Task: estimate the r2SCAN+D3(BJ)-ATM result for MgSc5Zn4 (space group No. 123).
Answer: volume 19.2 Å³/atom

Q: What does TASK give for a neutral Ca vacancy in Ca6GeO8 (space group Fm-3m) (30-atom cell)?
A: The net spin moment of the cell is 2 μB and the largest spin moment on one atom is 0.336 μB.

Q: What does HSE06 give for the HfCuGe2 (100) surface (space group No. 129) (7.5 Å film)?
A: The density of states within about 0.2 eV of the Fermi level is 0.466 states/eV per atom.

Task: estimate the HISS result for the Mg5LaAg4 (101) surface (space group No. 123) (9.7 Å film) (remark: doubtful: it includes the strain energy of another functional's geometry).
Answer: surface energy 0.93 J/m2